Calculated properties

melt-quenched amorphous aluminum niobium hafnium oxide (Nb/(Al+Nb+Hf) = 0.29, Hf/(Al+Nb+Hf) = 0.27) was studied in r2SCAN+rVV10 (remark: a learned potential made the glass), where its optical relative permittivity ε_opt equals 3.89 and its ε(0) equals 15.5.

Within r2SCAN+rVV10, amorphous B64H29N7 at 2.025 g/cm³ (remark: a learned potential made the glass) is found to have an optical relative permittivity ε_opt of 8.55 and an ε(0) of 10.4.

melt-quenched amorphous silicon lithium oxide (Li/(Si+Li) = 0.17) was studied in r2SCAN+rVV10 (remark: a learned potential made the glass), where its optical relative permittivity ε_opt equals 2.20 and its ε(0) equals 4.54.

melt-quenched amorphous SiCN (atomic ratio Si:C:N = 57:31:12, 2.736 g/cc) was studied in r2SCAN+rVV10 (remark: a learned potential made the glass), where its optical relative permittivity ε_opt equals 10.3 and its ε(0) equals 14.7.